According to optB88-vdW//r2SCAN+rVV10, methylsilane adsorbed on amorphous SiO<sub>2</sub> with 4.1 OH/nm² (surface cell area 1.45 nm²) (remark: not checked against measurements; one patch of a glass that a learned potential made; the slab has a lower form) has an adsorption energy of the intact molecule, negative when bound of -0.65 eV.